Calculations on Al on Ga's site next to interstitial O in InGaZnO4 (P2/m) (Ga and Zn ordered in rows, charge +2, C1 symmetry, local vibrational mode: the 4th highest of 5, mostly of atoms other than the defect's O and Al) with r2SCAN (remark: may lie within the host's longitudinal optical band) yield a fraction of the mode's kinetic energy on one O atom 1.82 Å from the defect Al atom of 0.40, a mode KE fraction on one nearby O of 0.21, a kinetic energy distribution (KED) fraction for the more strongly contributing of 2 O atoms located 1.77 Å from the defect Al of 0.13, a mode kinetic energy fraction on O at 1.77 Å from the defect Al atom (lower value of 2 such neighbors) of 0.12 and a fraction of the mode's kinetic energy localized on the defect's Al atom of 0.04. With CCSD(T)//ωB97X-D3(BJ), we obtain for F⁻ formation from gaseous CF3COF by electron-induced ion-pair dissociation, leaving CF2CFO⁺ (parent molecule: trifluoroacetyl fluoride) (remark: not checked against measurements) a thermodynamic threshold energy at 0 K of 11.18 eV. Calculations on the reaction RuCl2(CO)3* + AlH2* → RuCl(CO)3* + AlH2Cl* on the Al-terminated RuAl(100) surface with optB88-vdW//rev-vdW-DF2 (remark: the same calculation in rev-vdW-DF2 missed its lab check; only an estimate, as no saddle converged) yield an activation energy E_a (reference: reactants adsorbed separately) of 0.69 eV. With a mean-field microkinetic model on r2SCAN+rVV10//rev-vdW-DF2 (worse than guessing on published processes), we obtain for thermal Rh ALD on Rh(111) using sequential pulses of Rh(EtCp)(chd), HI and H2 (doses: 10 Pa for 2 s then 100 Pa for 10 s then 100 Pa for 10 s, with 5 s purges, chd: 1,3-cyclohexadiene) (remark: this model missed its lab check; the model has no sink for the precursor's carbon, so any that stays limits growth; the slab's lower magnetic state isn't used; no growth of Rh; that may be false, as this functional puts deposition too far uphill) a net Rh GPC at 100 °C of 0.00 atoms/nm² and a net Rh GPC at 200 °C of 0.064 atoms/nm². With optB88-vdW on rev-vdW-DF2 geometries, we obtain for an ordered monolayer of the thiol C12H10S (R-SH → RS* + ½ H2, R = biphenyl-4-yl) on bare Pt(111) (4.28 molecules per nm², 2 per cell) (remark: not checked against measurements) a reaction energy per molecule relative to the uncoated surface and gas-phase molecules (negative = favorable) of -2.18 eV. With RPBE//rev-vdW-DF2, we obtain for the cyclic adsorbate cyclo[C(C)CCHCHCH] on an Ir(111) slab (remark: the same calculation in rev-vdW-DF2 missed its lab check) a formation energy with CH4(g) and H2(g) as reference states of 8.52 eV. With PBEsol on rescaled r2SCAN geometries, we obtain for an unsupported 0.62-nm-thick nanosheet with (111) faces, made of Cu (copper) (Fm-3m) (slab of 3 atomic layers, ordered N adlayer (9 atoms/nm²) on the top surface, 300 K, transport along [10-1]) (remark: not checked against measurements) a ballistic Landauer conductance per unit width at μ − E_F = -0.2 eV of 5.34 G₀/nm, a ballistic Landauer conductance per unit width at μ − E_F = -0.1 eV of 5.62 G₀/nm, a ballistic Landauer conductance per unit width at μ − E_F = +0.1 eV of 4.94 G₀/nm and a ballistic Landauer conductance per unit width at μ − E_F = +0.2 eV of 4.06 G₀/nm. Calculations on gaseous AlMe2(OH)⁺ (doublet, cation of: hydroxodimethylaluminium) with ωB97X-D3(BJ) yield a zero point energy (ZPE) of 2.246 eV. Calculations on the reaction BuSH → SBu* + H* (by S-H scission, opening one of the surface's Si-N bonds; BuSH = butanethiol) on β-Si3N4(0001) surface terminated with 6.0 Si-H and 6.0 NH groups per nm² (1.50 nm² supercell) with rev-vdW-DF2//r2SCAN+rVV10 (remark: r2SCAN+rVV10 missed its lab check on barriers; a lower path may exist) yield an activation energy E_a referenced to the adsorbed state of 1.83 eV and a TS energy relative to separated reactants of 1.31 eV. With ωB97M-V//ωB97X-D3(BJ), we obtain for the gas-phase dissociation P(CF3)2⁺ (rearranged) → P(CF3)⁺ (rearranged) + CF3 (remark: not checked against measurements) an E_diss at 0 K of 2.41 eV. Calculations on the second transition state in the aqueous cleavage of the Si-Cl bond of SiH3-Cl by acid hydrolysis with H3O⁺ (3 further explicit waters, etchant at 1 mol/L, associative path; at this point: Si-Cl breaks and H transfer) with ωB97M-V/SMD//B3LYP-D4 yield a WBI(Si–Cl_leaving) of 0.24, an intrinsic atomic orbital partial charge on the central silicon atom of 0.94 e and a partial charge on the leaving chlorine from intrinsic atomic orbital analysis of -0.67 e. Calculations on gaseous NBr2 (name: nitrogen dibromide) with ωB97X-D3(BJ) yield a Hirshfeld atomic charge of N of -0.13 e, a Hirshfeld charge per Br atom of 0.06 e, a Hirshfeld spin on N of 0.72 and an integrated spin density on each Br atom (Hirshfeld partitioning) of 0.14. With harmonic transition-state theory on rev-vdW-DF2, we obtain for H2O* + Cl* → HCl* + OH* on γ-TiAl(110) (Al termination) (remark: this method missed its lab check on barriers) a log10 of the reverse rate constant in s⁻¹ at 300 °C, per site at unit coverages of 10.5. Calculations on zinc blende GaN with Sb on 8.33% of the cation sites (stress-free, one quasi-random Ga44Sb4N48 cell) with r2SCAN+rVV10 (remark: not checked against measurements) yield an a-axis length of 4.543 Å. With ωB97X-D3(BJ), we obtain for gaseous RuBr2⁺ (quartet, cation of: ruthenium dibromide) (remark: a ground state's spin is unsure) a Ru–Br distance (center to ligand) of 2.241 Å and an angle subtended at Ru by two Br atoms of 106 °. With r2SCAN+rVV10, we obtain for Gd,Ta co-doped antipolar orthorhombic Pbca ZrO2 with 12.5% Gd and 12.5% Ta on the cation sites (unstressed, disorder represented by a single Zr24Gd4Ta4O64 quasirandom cell) a volume per cation site of 34.06 Å^3.